First-principles data

monoclinic ZrO2, pair made of a Ti dopant on a Zr site and a Mg dopant on a Zr site (Ti_{Zr}–Mg_{Zr}), charge -1, spin 1/2, about C1 symmetry, nucleus: Zr with 7 O at 2.03 to 2.26 Å, 2.21 Å from the atom with the most spin
functional: HSE06
remark: this charge is never the stable one
⁹¹Zr nuclear quadrupole coupling constant (NQCC): 19.5 MHz
η: 0.59
Voronoi spin population of the atom: -0.012 electrons
atomic s spin population ρs (PAW sphere): -0.002 electrons
PAW-sphere p spin population of the atom: -0.001 electrons
integrated d spin density inside the atomic PAW sphere: -0.009 electrons